DFT results

- dissociative attachment process e + TeO$_2$Br$_2$ → Br + TeO$_2$Br⁻ in the gas phase: B2GP-PLYP-D3(BJ)//ωB97X-D3(BJ) (remark: not checked against measurements) thermochemical threshold at 0 K -2.75 eV
- dissociative electron ionisation of an isolated HfOI molecule giving neutral HfO, I⁺ and 2 outgoing electrons: PBE0-D3(BJ)//ωB97X-D3(BJ) (remark: not checked against measurements; includes a large, rough spin-orbit shift) thermochemical threshold at 0 K 13.35 eV
- dissociative electron capture by gaseous InHI to give InH + I⁻: B2GP-PLYP-D3(BJ)//ωB97X-D3(BJ) (remark: not checked against measurements) thermochemical threshold at 0 K -1.26 eV
- gas-phase dissociative electron attachment e⁻ + SnCl3(SMe) → SnCl2(SMe) + Cl⁻: ωB97M-V//ωB97X-D3(BJ) (remark: not checked against measurements) thermochemical threshold at 0 K 0.01 eV
- the gas-phase ion-pair formation e⁻ + SiMe2(OH)2 → SiMe2(OH)⁺ + OH⁻ + e⁻: CCSD(T)//ωB97X-D3(BJ) (remark: not checked against measurements) thermochemical threshold at 0 K 10.20 eV
- the gas-phase ion-pair formation e⁻ + CoCp(OH2) → CoCp⁻ + H2O⁺ + e⁻: B2GP-PLYP-D3(BJ)//ωB97X-D3(BJ) (remark: not checked against measurements; a structure keeps a stray imaginary mode) thermochemical threshold at 0 K 12.56 eV
- gas-phase dissociative ionization e⁻ + GeCl2(OMe) → GeCl2⁺ + OCH3 + 2 e⁻: B2GP-PLYP-D3(BJ)//ωB97X-D3(BJ) (remark: not checked against measurements) thermochemical threshold at 0 K 11.83 eV
- gas-phase ion-pair formation e⁻ + HfF2(NMe2) → HfF2⁺ + NMe2⁻ + e⁻: PBE0-D3(BJ)//ωB97X-D3(BJ) (remark: not checked against measurements) thermochemical threshold at 0 K 11.15 eV
- dissociative attachment process e + GeFCl → F + GeCl⁻ in the gas phase: ωB97M-V//ωB97X-D3(BJ) (remark: not checked against measurements) thermochemical threshold at 0 K 4.21 eV
- Cl⁻ formation via the gas-phase ion-pair process BaCl + e → Cl⁻ + Ba⁺ + e: PBE0-D3(BJ)//ωB97X-D3(BJ) (remark: not checked against measurements) thermochemical threshold at 0 K 6.37 eV
- gas-phase dissociative electron attachment e⁻ + VCp2 → VCp⁻ + Cp: ωB97M-V//ωB97X-D3(BJ) (remark: not checked against measurements; a ground state's spin is unsure) thermochemical threshold at 0 K 4.75 eV
- the gas-phase dissociative ionization e⁻ + FeBr(CO) → Fe(CO)⁺ + Br + 2 e⁻: CCSD(T)//ωB97X-D3(BJ) (remark: not checked against measurements) thermochemical threshold at 0 K 11.06 eV